Calculated properties

According to r2SCAN+rVV10, Hf3Al (P63/mmc) has a magnetization M of 0.00 Bohr magnetons per atom.
According to r2SCAN+rVV10, La3AgSnS7 (P63) has a K<sub>0</sub> of 64 GPa.
According to HSE06, the cesium nickel arsenide Cs<sub>2</sub>NiAs<sub>2</sub> (Cmcm) has a calculated E<sub>g</sub>^dir of 1.76 eV and a calculated fundamental gap including spin–orbit effects of 1.52 eV.
At the r²SCAN level, the Ba-Sr-Au compound Ba<sub>12</sub>SrAu<sub>7</sub> (R-3) shows a shear modulus of 8 GPa and an E-modulus of 21 GPa.
According to r2SCAN+rVV10, the rubidium erbium zinc telluride RbErZnTe<sub>3</sub> (Cmcm) (remark: 4f moments left out) has a magnetization M of 0.00 Bohr magnetons per atom.
According to r2SCAN+rVV10, Bi2GeSe4 (R3m) has a volume per atom of 27.3 Å3/atom.
According to r2SCAN+rVV10, the yttrium silver tungsten oxide YAgW<sub>2</sub>O<sub>8</sub> (C2/m) has a Wulff shape elongation of 1.26, a Wulff shape flatness of 1.01, a fraction of the Wulff shape covered by the predominant {hkl} family of 53 %, an average surface energy of the equilibrium crystal shape of 0.81 J m-2, an E<sub>f</sub> of a 5 nm nanoparticle of -2.421 eV atom⁻¹ and a particle sphericity from the Wulff construction of 0.862.
At the PBEsol level, the strontium platinum aluminum arsenide Sr<sub>2</sub>Pt<sub>7</sub>AlAs<sub>3</sub> (I-4m2) shows a mass density of 12.56 g cm⁻³, a formation energy ΔE<sub>cp</sub> relative to the most competing phases of 12 meV/atom and a total density of states (TDOS) at E<sub>F</sub> of 0.35 per eV per atom.
According to r²SCAN, the Co-Ni compound Co<sub>2</sub>Ni<sub>13</sub> (P-1) has a highest magnetic moment on any atom of 2.00 Bohr magnetons, a magnetization of 0.97 T, an unsigned degree of spin polarisation at E<sub>F</sub> of 72 % and an energy gain of the FM state over the most stable alternative spin configuration of 51 meV per magnetic atom.
According to r2SCAN+rVV10, alpha-GaGeTe has a calculated band-gap energy of 0.53 eV.
At the HSE06 level, the yttrium silver selenide YAgSe<sub>2</sub> (P2<sub>1</sub>2<sub>1</sub>2<sub>1</sub>) shows a magnetization M of 0.00 Bohr magnetons per atom.
At the the study of a defect (r2SCAN, against HSE06's band edges, with one trapped carrier's self-interaction removed) level, a magnesium-on-gallium substitution (MgGa) in rubidium gallium oxide RbGaO<sub>2</sub> (Pbca) shows a defect formation enthalpy at mid-gap E<sub>F</sub> under the growth conditions most favourable to the defect of 0.44 eV.